Calculated properties

compound  case  theory  remark  ¹⁷O C_Q [MHz]
InGaZnO4 in the amorphous phase  O atom (bonded to 1 Ga and 2 Zn; 3.99 Å from the defect) at an O vacancy (charge 0; the missing O was bonded to 1 In, 2 Ga and 1 Zn; nearest metals Ga at 1.5 Å, Ga at 1.7 Å, Zn at 2.2 Å, In at 2.4 Å and Ga at 3.5 Å)  HSE06 on r2SCAN geometries  such values missed their lab check; a learned potential made the glass  -4.54